Calculated properties

Ti4GeSi3 [P21/m] | r2SCAN, Reuss's bound at 300 K | r2SCAN Reuss-averaged bulk modulus at 300 K 143.3 GPa
Mg₂VRh₅B₂ [P4/mbm, no. 127] | r2SCAN, Reuss's bound at 300 K | r2SCAN Reuss-averaged bulk modulus at 300 K 194.6 GPa
VSiO₃ [C2/c, no. 15] | r2SCAN, Reuss's bound at 300 K | r2SCAN Reuss-averaged bulk modulus at 300 K 140.3 GPa
Y₃GaO₆ [Cmc2₁, no. 36] | r2SCAN, Reuss's bound at 300 K | r2SCAN Reuss-averaged bulk modulus at 300 K 142.8 GPa
Cr₄GeSe₈ [F4̄3m, no. 216] | r2SCAN, Reuss's bound at 300 K | r2SCAN Reuss-averaged bulk modulus at 300 K 51.1 GPa
SiSeS [P2₁/c, no. 14] | r2SCAN+rVV10, Reuss's bound at 300 K | r2SCAN Reuss-averaged bulk modulus at 300 K 14.3 GPa
Ca₃SbBO₃ [P6₃/mmc, no. 194] | r2SCAN, Reuss's bound at 300 K | r2SCAN Reuss-averaged bulk modulus at 300 K 62.0 GPa
ZnIn2GeN4 [I-42m] | r2SCAN, Reuss's bound at 300 K | r2SCAN Reuss-averaged bulk modulus at 300 K 152.9 GPa